formula	case	theory	remark	⁶⁷Zn C_Q [MHz]
amorphous InGaZnO4	Zn atom (bonded to 4 O at 1.87 to 2.00 Å), defect-free, quenched sample 2	HSE06 on r²SCAN geometries	such values missed their lab check; a learned potential made the glass	-24.3